{"compound": "MoSi2", "space_group": "I4/mmm", "system": "free-standing 0.91 nm thick (110) film, 4 atomic layers, 300 K, current along [1-10]", "method": "r2SCAN meta-GGA", "remark": "not checked against measurements", "ballistic conductance per unit width [G₀/nm]": 5.38, "conductance per unit cross-section in the ballistic limit [×10¹⁵ S/m²]": 0.460, "conductance per unit cross section relative to bulk in the ballistic limit": 4.09, "conductivity normalised by its bulk value at the same constant τ": 3.33}
{"compound": "Au", "space_group": "Fm-3m, no. 225", "system": "Au vacancy at the energy maximum along the 1/6[11-2] slip on (111)", "method": "r2SCAN meta-GGA", "remark": "not checked against measurements", "ΔE_seg (site adjacent to the fault plane, nearest position, negative = segregation favored) [eV]": 0.092, "segregation energy at the lowest-energy site near the fault (negative = bound) [eV]": 0.004}
{"compound": "perovskite-structured SrCeO3", "system": "stress-free, space group Pnma, pseudocubic axes a ≤ b ≤ c", "method": "DFT (PBEsol)", "remark": "the same calculation in r2SCAN+rVV10 missed its lab check", "wavenumber of the soft transverse optical phonon polarised along a [cm^-1]": 72, "soft-mode frequency ω_s in the b direction [cm^-1]": 133, "soft TO mode frequency for E ∥ c [cm^-1]": 133, "fractional soft-mode contribution to ε_ion along a": 0.42, "relative contribution of the soft mode to the lattice dielectric constant along b": 0.11, "fractional soft-mode contribution to ε_ion along c": 0.11}
{"compound": "unsupported 7-cation-layer HfO2 (-101) slab cleaved from the monoclinic P21/c phase", "system": "bare", "method": "r2SCAN+rVV10", "remark": "not checked against measurements", "specific surface energy (mean of both faces) [J m-2]": 1.85, "ΔE_tot w.r.t. the bulk P21/c phase [meV per cation]": 571.6, "magnitude of the vacuum potential step across the slab [eV]": 0.00}
{"compound": "pre-addition complex of WOCl4 with H2O en route to W(OH)2Cl4 in the gas phase", "system": "singlet", "method": "ωB97X-D3(BJ)", "entropy relative to the separated reactants at 298 K and 1 bar [J/(mol K)]": -123.0, "Hirshfeld charge of the first reactant fragment [e]": -0.18}
{"compound": "ZrO2:(Y,Nb) in the polar Pca2₁ phase, on 12.5% and 12.5% of cation sites respectively", "system": "stress-free, one quasi-random Zr24Y4Nb4O64 cell", "method": "r2SCAN meta-GGA", "remark": "not checked against measurements", "Hill bulk modulus, B_H [GPa]": 168, "shear modulus (Voigt–Reuss–Hill average) [GPa]": 94}
{"compound": "reaction Ru(EtCp)(dmpd)* → Ru(EtCp)* + dmpd* on Ru(0001) precovered with 0.6 (EtCp) per nm²", "system": "1.59 nm² cell, dmpd: 2,4-dimethylpentadienyl", "method": "optB88-vdW//rev-vdW-DF2", "remark": "the same calculation in rev-vdW-DF2 missed its lab check on clean surfaces' barriers; only an estimate, as no saddle converged; the clean surface's value is doubtful", "change in transition-state energy from the clean surface, with both energies relative to the gas [eV]": 0.21}
{"compound": "the gas-phase dissociation AuBr⁺ → Au + Br⁺", "method": "ωB97M-V//ωB97X-D3(BJ)", "remark": "not checked against measurements; includes a large, rough spin-orbit shift", "dissociation energy at 0 K [eV]": 4.59}
{"compound": "neutral Mn atom interacting with a neutral Bi atom in vacuum", "system": "lowest electronic state found", "method": "scalar-relativistic r2SCAN", "energy separation of the two lowest-lying electronic configurations found at an internuclear distance of 1.2 Å [eV]": 0.29, "energy separation of the two lowest-lying electronic configurations found at an internuclear distance of 1.3 Å [eV]": 0.18, "energy separation of the two lowest-lying electronic configurations found at an internuclear distance of 1.4 Å [eV]": 0.22, "energy separation of the two lowest-lying electronic configurations found at an internuclear distance of 1.5 Å [eV]": 0.34, "energy separation of the two lowest-lying electronic configurations found at an internuclear distance of 1.6 Å [eV]": 0.35, "energy separation of the two lowest-lying electronic configurations found at an internuclear distance of 1.8 Å [eV]": 0.21}
{"compound": "rutile-structured TiO2", "system": "(100) film clamped to the lattice of RuO2, space group Pnn2, the ideal rutile cell's axes, single domain at 0 K and fixed strain", "method": "DFT-LDA", "remark": "the same calculation in r2SCAN+rVV10 missed its lab check; the cell is polar, so this may be a frozen ferroelectric's response; undoped rutile TiO2 comes out much too soft", "large-signal ε_r (E ⊥ film plane, ±1 MV/cm)": 121, "field-induced polarization perpendicular to the film at 1 MV/cm [μC cm⁻²]": 10.67, "capacitive energy density at 1 MV/cm (E ⊥ film plane) [J/cm³]": 5.38}
{"compound": "Σ77 (8-23)[11-2] symmetric tilt grain boundary in CsCl-type RuAl", "method": "LAK + Landauer transport", "remark": "the same calculation in r2SCAN missed its lab check on pure metals' clean boundaries", "RA [fΩ m²]": 0.917, "mean electron reflectance [%]": 54.8, "Landauer G/A [×10¹⁵ S/m²]": 0.5981}
{"compound": "substitutional Cl at the Ti site 2.8 Å below the Si/Ti-terminated C54-TiSi2(131) surface", "system": "axes a < b < c, Cl relaxes off the site", "method": "rev-vdW-DF2", "remark": "this method missed its lab check on pure metals; metastable, as a structure with a displaced host atom lies over 1 eV lower", "substitution energy of Cl for Ti (Cl referenced to gas-phase HCl minus ½ H2, Ti to solid Ti) [eV]": 4.67}
{"compound": "neutral Mn atom interacting with a neutral Ag atom in vacuum", "system": "lowest electronic state found, head-on collision, by centre-of-mass energy", "method": "scalar-relativistic PBE0", "remark": "not checked against measurements", "turning-point distance for a collision energy of 1 eV [angstrom]": 1.980, "turning-point distance for a collision energy of 3 eV [angstrom]": 1.834, "turning-point distance for a collision energy of 10 eV [angstrom]": 1.601, "turning-point distance for a collision energy of 30 eV [angstrom]": 1.348, "turning-point distance for a collision energy of 100 eV [angstrom]": 1.056, "turning-point distance for a collision energy of 300 eV [angstrom]": 0.819}
{"compound": "PtSi", "space_group": "Pnma, no. 62", "system": "(201) surface plane, outer planes as cut: Pt/Si/Pt/Pt at depths of 0.0/0.2/0.3/1.3 Å, axes: 5.7 × 3.6 × 6.0 Å", "method": "rev-vdW-DF2", "remark": "not checked against measurements", "work function φ [eV]": 5.31, "experiment": "PtSi (Pnma): work function 4.97 eV"}
{"compound": "o-Hf0.5Zr0.5O2(100) on a-SiO2", "system": "O atom (bonded to 2 Hf at 2.09 to 2.10 Å and 1 Zr at 2.21 Å; 2.5 Å from the defect's centre; 5.5 Å into the orthorhombic Hf0.5Zr0.5O2 from the interface) at an O vacancy (charge +2; 3.0 Å into the orthorhombic Hf0.5Zr0.5O2 from the interface) in a stack", "method": "r2SCAN ΔSCF on HSE06 geometries", "remark": "atoms' shifts narrowly missed their lab check; one small model of the interface; the alloy is an ordered stand-in", "O 1s binding energy shift with respect to the same atom without the defect [eV]": 0.57}
{"compound": "cobalt interstitial embedded in the layer of an unsupported 2H-MoSe2 monolayer", "method": "HSE06 hybrid DFT", "remark": "the same atoms are lower as another defect; such values missed their lab check", "(0/1-) CTL above the VBM [eV]": 1.60, "(0/1-) CTL below the CBM [eV]": 0.37, "absolute (0/-1) transition level (vacuum level = 0) [eV]": -4.12}